* Sr₂ScAu₃Sn₄ [P4̄m2]: r2SCAN mean atoms-in-molecules (AIM) basin volume for Sr 20.3 Å³, mean atoms-in-molecules (AIM) basin volume for Sc 13.0 Å³, mean atoms-in-molecules (AIM) basin volume for Au 29.8 Å³, mean atoms-in-molecules (AIM) basin volume for Sn 28.2 Å³
* Ta3VCr7Al [P3m1]: r2SCAN formation energy per atom 0.05 eV per atom
* MgNiRh₂B [P4/mmm]: r2SCAN worst-axis ρ0λ 17.8 ×10⁻¹⁶ Ω m², spin polarisation of the current -32 %
* AgCuHgGeS₄ [I4̄]: r2SCAN electron effective mass m* 0.10 m₀
* Ru₂HfSi [P4/mmm]: r2SCAN absorptive part of the interband relative permittivity at 3 eV 15, absorptive part of the interband relative permittivity at 5 eV 18
* Ba₂Zn₆Sn₃ [P6̄2m]: r2SCAN spectral width of the hyperbolic regime 0.07 eV, average imaginary part of the interband relative permittivity (800–2500 nm) 19
* AuNpN [P4/nmm]: r2SCAN unsigned on-site spin magnetic moment (Np, w/ SOC) 2.45 μB, unsigned on-site spin magnetic moment (N, w/ SOC) 0.18 μB, spin contribution to the total magnetic moment with SOC 2.79 μB per formula unit
* Nb₂Mo₃ [I4/mmm]: r2SCAN ε1 at 633 nm -3.2, imaginary part of the relative permittivity at 633 nm 29